First-principles data

compound & space group & case & method & remark & result \\
\hline
ordered ScTa0.5Nb0.5O4 & Cm, monoclinic & - & DFT-PBE & doubtful & direction-averaged hole mass mh (harmonic mean) 1.593 m₀ \\
HfZrTiGeO8 & Pmmm, orthorhombic & - & mBJ & - & direction-averaged hole mass mh (harmonic mean) 2.160 m₀ \\
La3AlO6 & Cmc21 & - & DFT-r2SCAN & doubtful & direction-averaged hole mass mh (harmonic mean) 2.095 m₀ \\
ordered AlP0.5As0.5 & R3m, rhombohedral & - & TPSS & - & direction-averaged hole mass mh (harmonic mean) 0.293 m₀ \\
ordered Sn0.5Ge0.5Se0.5Te0.5 & Pmc21, orthorhombic & - & DFT (LDA) & - & direction-averaged hole mass mh (harmonic mean) 0.250 m₀ \\
ordered BiSbS0.5Te2.5 & Cm, monoclinic & - & DFT-r2SCAN & doubtful: the gap is so narrow that the bands may be inverted & direction-averaged hole mass mh (harmonic mean) 0.069 m₀ \\
ordered In0.6Ga0.2Al0.2P & Imm2, orthorhombic & - & rev-vdW-DF2 & - & direction-averaged hole mass mh (harmonic mean) 0.189 m₀ \\
ordered K2NaAlAs0.5P1.5 & Cm, monoclinic & - & DFT-PBEsol & doubtful & direction-averaged hole mass mh (harmonic mean) 2.622 m₀ \\
ordered Sr0.5Ca0.5H2 & Pmc21, orthorhombic & - & DFT-PBEsol & - & direction-averaged hole mass mh (harmonic mean) 2.825 m₀; VRH shear modulus G 29.98 GPa; Young's modulus E in the Hill approximation 73.73 GPa; Voigt-Reuss-Hill Poisson ratio ν_VRH 0.230; longitudinal wave velocity of the polycrystalline aggregate 5.480 km/s \\
PbCd4Se5 & Imm2, orthorhombic & - & optB88-vdW & - & direction-averaged hole mass mh (harmonic mean) 2.094 m₀ \\
YInGa3Al3N8 & Pm, monoclinic & - & DFT-PBE & doubtful & direction-averaged hole mass mh (harmonic mean) 1.109 m₀ \\
Sc3Al2InN6 & Cm & - & DFT-r2SCAN & - & direction-averaged hole mass mh (harmonic mean) 0.614 m₀; formation energy referenced to the C2/m phases of ScInN2 and ScAlN2 30.52 meV atom⁻¹ \\
ZrHf2GeO8 & Pmm2, orthorhombic & - & revPBE & - & direction-averaged hole mass mh (harmonic mean) 3.200 m₀ \\
Cd2AsP3 & C2 & - & DFT-PBEsol & doubtful & direction-averaged hole mass mh (harmonic mean) 0.656 m₀ \\
ordered Mg0.25Zn0.75Cl2 & P1, triclinic & - & DFT-PBEsol & - & direction-averaged hole mass mh (harmonic mean) 1.384 m₀; formation energy referenced to the Pna21 phases of ZnCl2 and MgCl2 0.601 meV atom⁻¹ \\
InAlO3 & C2/m, monoclinic & - & DFT-PBE & doubtful & direction-averaged hole mass mh (harmonic mean) 5.132 m₀ \\
ordered Ga1.5Al0.5NP & Cm, monoclinic & - & DFT (LDA) & doubtful: the gap is so narrow that the bands may be inverted & direction-averaged hole mass mh (harmonic mean) 0.451 m₀ \\
ordered W0.25Mo0.75S2 & Cm, monoclinic & 2D form, 2-layer & r2SCAN+rVV10 & - & direction-averaged hole mass mh (harmonic mean) 1.036 m₀ \\
InGaSc2Al2N6 & Cm, monoclinic & - & DFT-PBEsol & doubtful & direction-averaged hole mass mh (harmonic mean) 1.250 m₀ \\
Ga5AlAs6 & C222, orthorhombic & - & DFT-r2SCAN & - & direction-averaged hole mass mh (harmonic mean) 0.145 m₀ \\
Cd3Zn3S4Se2 & P3m1, trigonal & - & DFT (LDA) & - & direction-averaged hole mass mh (harmonic mean) 0.283 m₀ \\
ordered ZnS0.4Se0.4Te0.2 & Imm2, orthorhombic & - & DFT-r2SCAN & doubtful & direction-averaged hole mass mh (harmonic mean) 0.350 m₀ \\
Tl2O (thallium(I) oxide) & R-3m, rhombohedral & 2D form, 4-layer & rev-vdW-DF2 & - & direction-averaged hole mass mh (harmonic mean) 0.196 m₀ \\
Na2Li2AgCl3Br2 & Imm2, orthorhombic & - & DFT-PBEsol & doubtful & direction-averaged hole mass mh (harmonic mean) 1.737 m₀ \\
Al3AsSb2 & Imm2 & - & DFT (LDA) & - & direction-averaged hole mass mh (harmonic mean) 0.191 m₀; VRH shear modulus G 32.70 GPa; Young's modulus E in the Hill approximation 83.34 GPa \\
ordered Cd0.5Mg0.5Cl2 & C2/m, monoclinic & 2D form, 3-layer & PBEsol+D3(BJ) & doubtful & direction-averaged hole mass mh (harmonic mean) 1.905 m₀ \\
MgSn5O6 & Pm, monoclinic & 2D form, 2-layer & DFT (LDA) & - & direction-averaged hole mass mh (harmonic mean) 1.690 m₀ \\
ordered MoS1.5Se0.5 & Pm, monoclinic & 2D form, 1L & DFT (LDA) & - & direction-averaged hole mass mh (harmonic mean) 0.416 m₀ \\
CdI2-type nickel dioxide & - & - & PBE+D3(BJ) & - & direction-averaged hole mass mh (harmonic mean) 3.412 m₀ \\
ordered ZnS0.2Se0.8 & I-4m2, tetragonal & - & DFT-PBEsol & - & direction-averaged hole mass mh (harmonic mean) 0.245 m₀ \\
CaBiS2F & P4/nmm, tetragonal & 2D form, 1L & r2SCAN+D3(BJ)-ATM & - & direction-averaged hole mass mh (harmonic mean) 0.089 m₀ \\
ordered In0.25Ga0.75P0.75Sb0.125As0.125 & P1, triclinic & - & revTPSS & - & direction-averaged hole mass mh (harmonic mean) 0.147 m₀; formation energy referenced to the P1 phases of InGa3P3As and InGa3P3Sb 2.634 meV atom⁻¹ \\